Computed values

RPBE//rev-vdW-DF2 gives the step in which adsorbed CH₃OH and adsorbed F react to give adsorbed CH₃O and adsorbed HF on Ir(211) (remark: the saddle is mainly another motion than the bond's breaking) an Ea relative to separately adsorbed reactants of 0.23 eV. RPBE//rev-vdW-DF2 predicts that the step in which adsorbed CH₂C(CH₂)CH₂O and adsorbed O react to give adsorbed CH₂C(CH)CH₂O and adsorbed OH on Ru(101̄5) has an Ea relative to separately adsorbed reactants of 2.09 eV. RPBE//rev-vdW-DF2 predicts that the reaction Ni(EtCp)* + O* → Ni* + cyclo[C(CH2CH3)(O)CHCHCHCH]* on Ni(111) (remark: close to its periodic image, so may depend on the cell's size; DFT didn't follow the whole path) has an Ea relative to separately adsorbed reactants of 2.71 eV. rev-vdW-DF2 gives the surface reaction Al(CH₃)₂(ads) + MoO₂I₂(ads) → Al(CH₃)₂I(ads) + MoO₂I(ads) on Mo(321) (remark: this method missed its lab check; the barrier may be too low, as DFT didn't follow the whole path; only an estimate, as no saddle converged; the top lies below the separated reactants or products) an Ea relative to separately adsorbed reactants of 0.20 eV.